First-principles data

compound; space group; case; theory; result
ordered Zn₀.₅Cd₀.₅At₂; P222₁; -; hybrid DFT (HSE06); first-shell Cd bond distance (max.) 2.904 Å
Mg2Cd3S5; Imm2; +2% biaxial strain in the (100) plane; DFT (r2SCAN); "first-shell Cd bond distance (max.) 2.575 Å; out-of-plane strain normal to (100) -1.834 %"